DFT results

Task: estimate the MACE-MPA-0+D3(BJ) (machine-learned potential) result for a neutral Bi vacancy (V_Bi) (site 4 of 6) in Bi3Te2Se [P3m1, No. 156] (36-atom cell, from the pure elements).
Answer: formation energy 1.49 eV

Task: estimate the MACE-MPA-0 (machine-learned potential) result for a neutral C-on-N antisite in CsNC [Amm2] (36-atom cell, from the pure elements).
Answer: formation energy 3.71 eV